DFT results

At the r2SCAN with independent particles and r2SCAN's gap, at long wavelengths level, tetragonal HgHfF₆ [I4/m, no. 87] (gap: own, wavelength: 589, thickness: 500) shows a static refractive index in the independent-particle approximation of 1.51 and an independent-particle birefringence Δn in the long-wavelength limit of 0.000.